Relaxed structures from a DFT study of Ni(CH2CHCH2)2 adsorbed on Al/Ni-terminated NiAl(110) precovered with 12.8 Al per nm²

They can include metastable forms and reference structures, such as a clean host or a free molecule. Learned potentials proposed many of the starting structures, and made any amorphous part.

A slab (Al44C6H10Ni33), relaxed in rev-vdW-DF2 with the first 32 atoms held:
93
Lattice="9.9787 0 0 -3.3262 9.408 0 0 0 27.5" pbc="T T F"
Ni 0 0 6
Al 2.495 0 6
Ni 4.989 0 6
Al 7.484 0 6
Al -0.832 2.352 6
Ni 1.663 2.352 6
Al 4.158 2.352 6
Ni 6.652 2.352 6
Ni -1.663 4.704 6
Al 0.832 4.704 6
Ni 3.326 4.704 6
Al 5.821 4.704 6
Al -2.495 7.056 6
Ni 0 7.056 6
Al 2.495 7.056 6
Ni 4.989 7.056 6
Al 0.832 1.176 8.037
Ni 3.326 1.176 8.037
Al 5.821 1.176 8.037
Ni 8.316 1.176 8.037
Ni 0 3.528 8.037
Al 2.495 3.528 8.037
Ni 4.989 3.528 8.037
Al 7.484 3.528 8.037
Al -0.832 5.88 8.037
Ni 1.663 5.88 8.037
Al 4.158 5.88 8.037
Ni 6.653 5.88 8.037
Ni -1.663 8.232 8.037
Al 0.832 8.232 8.037
Ni 3.326 8.232 8.037
Al 5.821 8.232 8.037
Al 7.485 0.008 10.045
Al 9.139 2.344 10.044
Al 4.162 2.363 10.049
Al 5.816 4.702 10.049
Al -2.481 7.049 10.038
Al -0.826 9.393 10.033
Ni 6.653 9.401 10.026
Ni 5.004 0.012 10.088
Ni 1.658 2.348 10.058
Ni 6.656 2.345 10.094
Al 0.831 4.706 10.087
Ni 3.317 4.716 10.073
Ni 8.311 4.69 10.085
Ni 0.013 7.048 10.089
Al 2.495 7.061 10.091
Ni 4.991 7.064 10.067
Ni 3.305 1.163 12.014
Ni 4.922 3.593 12.024
Ni 6.662 5.889 12.044
Ni -1.592 8.175 12.023
Al 0.817 1.127 12.062
Ni 8.298 1.181 12.059
Ni -0.043 3.452 12.091
Al 2.459 3.508 12.116
Al -0.831 5.837 12.138
Ni 1.677 5.876 12.143
Al 4.167 5.928 12.126
Al 0.871 8.252 12.139
Ni 3.381 8.31 12.107
Al 5.865 8.258 12.074
Al 5.812 1.214 12.185
Al 7.453 3.519 12.161
Al 2.371 0.137 14.068
Al -0.694 2.241 14.136
Al 4.077 2.207 14.082
Al 0.692 4.561 14.147
Al 5.933 4.794 14.12
Al 7.327 7.099 14.089
Al 2.594 7.236 14.159
Al 4.336 9.31 14.168
Al 3.309 4.712 14.568
Al -0.011 7.073 14.593
Al 6.535 2.385 14.952
Al -3.182 9.267 15.52
Ni 8.221 1.321 16.046
H 2.049 9.304 16.594
H 5.561 2.345 16.859
H 0.47 2.735 17.011
C 6.446 1.722 17.135
C 5.973 0.346 17.398
C 0.549 0.002 17.52
C -0.438 2.328 17.464
H 1.583 0.364 17.612
C 9.498 0.997 17.848
H 8.854 3.062 17.886
H 6.878 2.22 18.016
H -2.908 8.448 18.029
H 8.652 0.652 18.451
C 2.874 9.019 18.5
H 2.485 8.004 18.589
H 6.766 0 19.351

A slab (Al44C6H10Ni33), relaxed in rev-vdW-DF2 with the first 32 atoms held:
93
Lattice="9.9787 0 0 -3.3262 9.408 0 0 0 27.5" pbc="T T F"
Ni 0 0 6
Al 2.495 0 6
Ni 4.989 0 6
Al 7.484 0 6
Al -0.832 2.352 6
Ni 1.663 2.352 6
Al 4.158 2.352 6
Ni 6.652 2.352 6
Ni -1.663 4.704 6
Al 0.832 4.704 6
Ni 3.326 4.704 6
Al 5.821 4.704 6
Al -2.495 7.056 6
Ni 0 7.056 6
Al 2.495 7.056 6
Ni 4.989 7.056 6
Al 0.832 1.176 8.037
Ni 3.326 1.176 8.037
Al 5.821 1.176 8.037
Ni 8.316 1.176 8.037
Ni 0 3.528 8.037
Al 2.495 3.528 8.037
Ni 4.989 3.528 8.037
Al 7.484 3.528 8.037
Al -0.832 5.88 8.037
Ni 1.663 5.88 8.037
Al 4.158 5.88 8.037
Ni 6.653 5.88 8.037
Ni -1.663 8.232 8.037
Al 0.832 8.232 8.037
Ni 3.326 8.232 8.037
Al 5.821 8.232 8.037
Al 7.481 0.01 10.05
Al 9.134 2.345 10.048
Al 5.812 4.697 10.046
Al -2.476 7.056 10.036
Ni -3.326 9.407 10.017
Al -0.827 9.394 10.039
Ni 4.995 0.016 10.099
Ni 1.653 2.349 10.062
Ni 6.653 2.346 10.094
Al 4.156 2.362 10.053
Al 0.828 4.711 10.082
Ni 3.312 4.719 10.067
Ni 8.306 4.69 10.083
Ni 0.011 7.056 10.099
Al 2.493 7.066 10.089
Ni 4.99 7.063 10.057
Al 0.822 1.119 12.048
Ni 3.302 1.163 12.037
Ni 4.911 3.588 12.02
Ni 6.654 5.898 12.015
Al 5.865 8.261 12.043
Ni 8.29 1.185 12.077
Ni -0.034 3.463 12.085
Al 2.463 3.509 12.114
Al -0.838 5.838 12.135
Ni 1.687 5.873 12.128
Al 4.172 5.926 12.121
Ni -1.591 8.177 12.052
Al 0.863 8.25 12.149
Ni 3.379 8.303 12.119
Al 5.804 1.207 12.18
Al 7.453 3.527 12.169
Al 2.35 0.169 14.106
Al -0.623 2.199 14.101
Al 4.082 2.222 14.11
Al 0.71 4.585 14.129
Al 5.954 4.781 14.106
Al 7.253 7.125 14.074
Al 2.557 7.244 14.154
Al 4.443 9.265 14.172
Al 3.329 4.732 14.574
Al -0.072 7.077 14.592
Al 6.606 2.297 14.731
Al -3.078 9.282 15.662
Ni 8.307 1.364 16.125
H 8.536 4.072 16.296
H 4.066 8.105 16.605
H 0.652 2.975 16.807
C 8.51 3.233 17.005
H 6.366 3.394 17.146
C 4.156 8.985 17.247
C -0.251 2.571 17.271
C 7.233 2.776 17.397
H 6.568 7.496 17.524
C 6.646 8.593 17.552
H 3.215 9.38 17.629
C 5.359 9.267 17.861
H -0.087 2.034 18.203
H -2.523 8.889 18.232
H 7.099 2.136 18.271
H 8.666 0.57 18.691

A slab (Al44C6H10Ni33), relaxed in rev-vdW-DF2 with the first 32 atoms held:
93
Lattice="9.9787 0 0 -3.3262 9.408 0 0 0 27.5" pbc="T T F"
Ni 0 0 6
Al 2.495 0 6
Ni 4.989 0 6
Al 7.484 0 6
Al -0.832 2.352 6
Ni 1.663 2.352 6
Al 4.158 2.352 6
Ni 6.652 2.352 6
Ni -1.663 4.704 6
Al 0.832 4.704 6
Ni 3.326 4.704 6
Al 5.821 4.704 6
Al -2.495 7.056 6
Ni 0 7.056 6
Al 2.495 7.056 6
Ni 4.989 7.056 6
Al 0.832 1.176 8.037
Ni 3.326 1.176 8.037
Al 5.821 1.176 8.037
Ni 8.316 1.176 8.037
Ni 0 3.528 8.037
Al 2.495 3.528 8.037
Ni 4.989 3.528 8.037
Al 7.484 3.528 8.037
Al -0.832 5.88 8.037
Ni 1.663 5.88 8.037
Al 4.158 5.88 8.037
Ni 6.653 5.88 8.037
Ni -1.663 8.232 8.037
Al 0.832 8.232 8.037
Ni 3.326 8.232 8.037
Al 5.821 8.232 8.037
Al 9.143 2.339 10.042
Al 4.166 2.35 10.042
Al 0.827 4.722 10.034
Ni 3.328 4.704 10.022
Al 5.82 4.69 10.041
Al 2.485 7.059 10.039
Ni 5.001 0.011 10.099
Ni 6.647 2.347 10.093
Ni 1.669 2.353 10.059
Ni 8.306 4.691 10.076
Ni 4.992 7.045 10.069
Al -2.483 7.059 10.085
Ni -0.002 7.066 10.099
Ni -3.311 9.399 10.07
Al -0.825 9.405 10.093
Al 4.165 9.406 10.054
Ni 8.398 1.119 12.018
Ni 0.009 3.534 12.004
Ni 1.592 5.936 12.041
Ni 3.322 8.207 12.05
Al 0.874 1.201 12.121
Ni 3.376 1.248 12.105
Ni 4.997 3.514 12.052
Al 2.504 3.578 12.051
Ni 6.604 5.824 12.072
Al -0.872 5.856 12.134
Al 4.109 5.853 12.065
Al 5.817 8.194 12.119
Al 5.859 1.177 12.187
Al 7.488 3.492 12.167
Ni -1.669 8.243 12.16
Al 0.838 8.274 12.15
Al -0.794 2.506 14.092
Al 3.97 2.54 14.141
Al 0.958 4.537 14.054
Al 5.659 4.79 14.087
Al 7.38 6.879 14.148
Al 2.676 6.976 14.12
Al 4.067 9.289 14.115
Al 2.665 0.148 14.175
Al 0.037 0.009 14.563
Al 0.01 7.014 14.58
Al 6.662 2.259 14.847
Al 3.119 4.882 15.661
Ni 5.112 3.535 16.092
H 2.185 2.333 16.515
H 7.343 5.008 16.515
H 7.88 2.714 16.976
C 6.629 4.449 17.131
C 2.742 2.95 17.237
C 6.88 3.055 17.273
H 1.124 4.363 17.325
H 5.367 6.175 17.26
C 2.21 4.282 17.435
H 4.143 1.357 17.479
C 5.445 5.114 17.511
C 3.913 2.398 17.717
H 6.441 2.47 18.081
H 2.594 4.838 18.3
H 4.877 4.798 18.385
H 4.388 2.808 18.609

A slab (Al44C6H10Ni33), relaxed in rev-vdW-DF2 with the first 32 atoms held:
93
Lattice="9.9787 0 0 -3.3262 9.408 0 0 0 27.5" pbc="T T F"
Ni 0 0 6
Al 2.495 0 6
Ni 4.989 0 6
Al 7.484 0 6
Al -0.832 2.352 6
Ni 1.663 2.352 6
Al 4.158 2.352 6
Ni 6.652 2.352 6
Ni -1.663 4.704 6
Al 0.832 4.704 6
Ni 3.326 4.704 6
Al 5.821 4.704 6
Al -2.495 7.056 6
Ni 0 7.056 6
Al 2.495 7.056 6
Ni 4.989 7.056 6
Al 0.832 1.176 8.037
Ni 3.326 1.176 8.037
Al 5.821 1.176 8.037
Ni 8.316 1.176 8.037
Ni 0 3.528 8.037
Al 2.495 3.528 8.037
Ni 4.989 3.528 8.037
Al 7.484 3.528 8.037
Al -0.832 5.88 8.037
Ni 1.663 5.88 8.037
Al 4.158 5.88 8.037
Ni 6.653 5.88 8.037
Ni -1.663 8.232 8.037
Al 0.832 8.232 8.037
Ni 3.326 8.232 8.037
Al 5.821 8.232 8.037
Al 9.141 2.34 10.043
Al 4.164 2.351 10.042
Al 0.826 4.723 10.035
Ni 3.326 4.706 10.022
Al 5.819 4.691 10.041
Al 2.484 7.06 10.04
Ni 5 0.012 10.099
Ni 6.645 2.348 10.093
Ni 1.667 2.354 10.059
Ni 8.305 4.692 10.076
Ni 4.991 7.047 10.069
Al -2.484 7.06 10.084
Ni -0.003 7.068 10.099
Ni -3.312 9.4 10.071
Al -0.827 9.407 10.093
Al 4.164 9.407 10.055
Ni 8.396 1.12 12.02
Ni 0.006 3.535 12.003
Ni 4.995 3.516 12.05
Ni 1.59 5.939 12.043
Al 0.872 1.203 12.121
Ni 3.375 1.251 12.106
Al 2.501 3.58 12.051
Ni 6.602 5.826 12.07
Al -0.874 5.857 12.133
Al 4.107 5.855 12.064
Ni 3.32 8.209 12.053
Al 5.815 8.195 12.119
Al 5.857 1.18 12.188
Al 7.486 3.494 12.167
Ni -1.671 8.245 12.159
Al 0.837 8.276 12.151
Al -0.796 2.508 14.092
Al 3.971 2.543 14.141
Al 0.953 4.539 14.052
Al 5.657 4.793 14.082
Al 7.378 6.882 14.145
Al 2.677 6.973 14.124
Al 4.062 9.293 14.118
Al 2.664 0.151 14.174
Al 0.035 0.011 14.562
Al 0.008 7.017 14.579
Al 6.663 2.267 14.852
Al 3.106 4.874 15.667
Ni 5.11 3.546 16.092
H 2.204 2.3 16.511
H 7.304 5.07 16.518
H 7.885 2.789 16.985
C 6.599 4.497 17.133
C 2.749 2.926 17.235
H 5.302 6.199 17.25
C 6.88 3.111 17.283
H 1.107 4.312 17.314
C 2.194 4.25 17.432
H 4.174 1.356 17.485
C 5.398 5.139 17.503
C 3.925 2.393 17.722
H 6.453 2.521 18.093
H 2.561 4.808 18.302
H 4.834 4.815 18.376
H 4.392 2.812 18.614

A slab (Al44C6H10Ni33), relaxed in rev-vdW-DF2 with the first 32 atoms held:
93
Lattice="9.9787 0 0 -3.3262 9.408 0 0 0 27.5" pbc="T T F"
Ni 0 0 6
Al 2.495 0 6
Ni 4.989 0 6
Al 7.484 0 6
Al -0.832 2.352 6
Ni 1.663 2.352 6
Al 4.158 2.352 6
Ni 6.652 2.352 6
Ni -1.663 4.704 6
Al 0.832 4.704 6
Ni 3.326 4.704 6
Al 5.821 4.704 6
Al -2.495 7.056 6
Ni 0 7.056 6
Al 2.495 7.056 6
Ni 4.989 7.056 6
Al 0.832 1.176 8.037
Ni 3.326 1.176 8.037
Al 5.821 1.176 8.037
Ni 8.316 1.176 8.037
Ni 0 3.528 8.037
Al 2.495 3.528 8.037
Ni 4.989 3.528 8.037
Al 7.484 3.528 8.037
Al -0.832 5.88 8.037
Ni 1.663 5.88 8.037
Al 4.158 5.88 8.037
Ni 6.653 5.88 8.037
Ni -1.663 8.232 8.037
Al 0.832 8.232 8.037
Ni 3.326 8.232 8.037
Al 5.821 8.232 8.037
Al 7.493 0.008 10.049
Al 9.147 2.347 10.049
Al 4.164 2.356 10.045
Al 0.82 4.715 10.038
Ni 3.319 4.702 10.026
Al 5.816 4.694 10.044
Al 2.478 7.056 10.033
Al 2.499 0.002 10.091
Ni 4.996 0.018 10.088
Ni 1.67 2.357 10.068
Ni 6.644 2.353 10.094
Ni 8.304 4.695 10.085
Al -2.493 7.057 10.087
Ni -0.012 7.066 10.089
Ni 4.987 7.051 10.058
Ni -3.311 9.403 10.073
Ni 8.399 1.135 12.024
Ni 0.005 3.541 12.045
Ni 1.586 5.928 12.024
Ni 3.321 8.208 12.014
Al 0.874 1.202 12.126
Ni 3.381 1.254 12.107
Ni 4.999 3.513 12.058
Al 2.505 3.579 12.074
Ni 6.595 5.815 12.09
Al -0.872 5.867 12.138
Al 4.116 5.851 12.061
Ni -1.671 8.244 12.142
Al 5.814 8.193 12.116
Al 0.837 8.276 12.139
Al 5.859 1.18 12.185
Al 7.485 3.496 12.161
Al -0.785 2.489 14.12
Al 0.925 4.571 14.089
Al 5.67 4.798 14.133
Al 7.396 6.879 14.146
Al 2.666 6.984 14.069
Al 4.047 9.284 14.082
Al 2.63 0.154 14.158
Al 4.005 2.489 14.168
Al 0.02 7.052 14.593
Al -3.314 9.396 14.568
Al 6.722 2.253 14.951
Al 3.144 4.794 15.524
Ni 5.159 3.492 16.044
H 4.741 0.349 16.608
H 7 1.319 16.856
H 5.753 6.072 16.986
C 6.127 1.956 17.135
C 4.979 1.063 17.408
C 5.681 5.083 17.446
C 3.158 5.224 17.524
H 3.148 6.32 17.614
C 4.447 4.595 17.845
H 6.608 4.686 17.86
H 6.464 2.528 18.012
H 2.303 4.775 18.043
C 4.217 1.044 18.516
H 4.415 3.689 18.457
H 3.382 0.349 18.612
H 4.408 1.707 19.363
